First-principles data

Crystal & System & Method & Remark & Result \\
\hline
isolated O⁰–F⁰ atom pair & lab energies for F on stationary O, classical scattering off the repulsive wall of the lowest electronic state found & scalar-relativistic r2SCAN & not checked against measurements; the basis may hold a barely bound electron too tightly & elastic stopping cross section at 219 eV 144 eV Å²; elastic stopping cross section at 656 eV 244 eV Å²; elastic stopping cross section at 2187 eV 351 eV Å²; elastic stopping cross section at 6562 eV 370 eV Å² \\
an isolated pair of neutral Y and Nb atoms & lowest electronic state found, classical scattering by the repulsive part of the potential, Nb striking Y at rest, by laboratory energy & scalar-relativistic r2SCAN & not checked against measurements & elastic stopping cross section at 204 eV 486 eV Å²; elastic stopping cross section at 613 eV 942 eV Å²; elastic stopping cross section at 2045 eV 1710 eV Å²; elastic stopping cross section at 6135 eV 2660 eV Å² \\
an isolated pair of neutral Cd and Pt atoms & lowest electronic state found, classical scattering by the repulsive part of the potential, Pt striking Cd at rest, by laboratory energy & scalar-relativistic r2SCAN & not checked against measurements & elastic stopping cross section at 274 eV 704 eV Å²; elastic stopping cross section at 821 eV 1390 eV Å²; elastic stopping cross section at 2735 eV 2670 eV Å²; elastic stopping cross section at 8206 eV 4540 eV Å² \\
isolated Mg⁰–Ag⁰ atom pair & lab energies for Mg on stationary Ag, classical scattering off the repulsive wall of the lowest electronic state found & scalar-relativistic r2SCAN & not checked against measurements & elastic stopping cross section at 123 eV 134 eV Å²; elastic stopping cross section at 368 eV 240 eV Å²; elastic stopping cross section at 1225 eV 393 eV Å²; elastic stopping cross section at 3676 eV 563 eV Å² \\
an isolated pair of neutral Al and Pt atoms & lowest electronic state found, classical scattering by the repulsive part of the potential, Al striking Pt at rest, by laboratory energy & scalar-relativistic r2SCAN & not checked against measurements & elastic stopping cross section at 114 eV 94.0 eV Å²; elastic stopping cross section at 341 eV 176 eV Å²; elastic stopping cross section at 1138 eV 306 eV Å²; elastic stopping cross section at 3415 eV 464 eV Å² \\
isolated B⁰–Sb⁰ atom pair & lab energies for B on stationary Sb, classical scattering off the repulsive wall of the lowest electronic state found & scalar-relativistic r2SCAN & not checked against measurements & elastic stopping cross section at 109 eV 43.4 eV Å²; elastic stopping cross section at 327 eV 72.8 eV Å²; elastic stopping cross section at 1089 eV 113 eV Å²; elastic stopping cross section at 3266 eV 144 eV Å² \\
isolated Fe⁰–Xe⁰ atom pair & lab energies for Fe on stationary Xe, classical scattering off the repulsive wall of the lowest electronic state found & scalar-relativistic r2SCAN & not checked against measurements & elastic stopping cross section at 143 eV 269 eV Å²; elastic stopping cross section at 428 eV 502 eV Å²; elastic stopping cross section at 1425 eV 904 eV Å²; elastic stopping cross section at 4276 eV 1430 eV Å² \\
an isolated pair of neutral Ge and Kr atoms & lowest electronic state found, classical scattering by the repulsive part of the potential, Kr striking Ge at rest, by laboratory energy & scalar-relativistic r2SCAN & not checked against measurements & elastic stopping cross section at 215 eV 462 eV Å²; elastic stopping cross section at 646 eV 829 eV Å²; elastic stopping cross section at 2154 eV 1510 eV Å²; elastic stopping cross section at 6461 eV 2370 eV Å² \\
an isolated pair of neutral H and Nb atoms & lowest electronic state found, classical scattering by the repulsive part of the potential, H striking Nb at rest, by laboratory energy & scalar-relativistic r2SCAN & not checked against measurements & elastic stopping cross section at 101 eV 2.36 eV Å²; elastic stopping cross section at 303 eV 3.27 eV Å²; elastic stopping cross section at 1011 eV 3.61 eV Å²; elastic stopping cross section at 3033 eV 3.42 eV Å² \\
isolated Mg⁰–Fe⁰ atom pair & lab energies for Mg on stationary Fe, classical scattering off the repulsive wall of the lowest electronic state found & scalar-relativistic r2SCAN & not checked against measurements & elastic stopping cross section at 144 eV 173 eV Å²; elastic stopping cross section at 431 eV 296 eV Å²; elastic stopping cross section at 1435 eV 456 eV Å²; elastic stopping cross section at 4306 eV 628 eV Å² \\
isolated Be⁰–Co⁰ atom pair & lab energies for Co on stationary Be, classical scattering off the repulsive wall of the lowest electronic state found & scalar-relativistic r2SCAN & not checked against measurements & elastic stopping cross section at 754 eV 278 eV Å²; elastic stopping cross section at 2262 eV 455 eV Å²; elastic stopping cross section at 7539 eV 640 eV Å²; elastic stopping cross section at 22618 eV 765 eV Å² \\
isolated Sc⁰–Br⁰ atom pair & lab energies for Sc on stationary Br, classical scattering off the repulsive wall of the lowest electronic state found & scalar-relativistic r2SCAN & not checked against measurements & elastic stopping cross section at 156 eV 297 eV Å²; elastic stopping cross section at 469 eV 528 eV Å²; elastic stopping cross section at 1563 eV 860 eV Å²; elastic stopping cross section at 4688 eV 1270 eV Å² \\
isolated Ge⁰–Hf⁰ atom pair & lab energies for Ge on stationary Hf, classical scattering off the repulsive wall of the lowest electronic state found & scalar-relativistic r2SCAN & not checked against measurements & elastic stopping cross section at 141 eV 263 eV Å²; elastic stopping cross section at 422 eV 505 eV Å²; elastic stopping cross section at 1407 eV 954 eV Å²; elastic stopping cross section at 4221 eV 1610 eV Å² \\
isolated Zn⁰–Cs⁰ atom pair & lab energies for Cs on stationary Zn, classical scattering off the repulsive wall of the lowest electronic state found & scalar-relativistic r2SCAN & not checked against measurements & elastic stopping cross section at 303 eV 627 eV Å²; elastic stopping cross section at 910 eV 1170 eV Å²; elastic stopping cross section at 3033 eV 2190 eV Å²; elastic stopping cross section at 9098 eV 3460 eV Å² \\
an isolated pair of neutral P and W atoms & lowest electronic state found, classical scattering by the repulsive part of the potential, W striking P at rest, by laboratory energy & scalar-relativistic r2SCAN & not checked against measurements & elastic stopping cross section at 694 eV 683 eV Å²; elastic stopping cross section at 2081 eV 1270 eV Å²; elastic stopping cross section at 6935 eV 2210 eV Å²; elastic stopping cross section at 20806 eV 3390 eV Å² \\
isolated F⁰–Ta⁰ atom pair & lab energies for Ta on stationary F, classical scattering off the repulsive wall of the lowest electronic state found & scalar-relativistic r2SCAN & not checked against measurements & elastic stopping cross section at 1052 eV 523 eV Å²; elastic stopping cross section at 3157 eV 980 eV Å²; elastic stopping cross section at 10524 eV 1740 eV Å²; elastic stopping cross section at 31573 eV 2580 eV Å² \\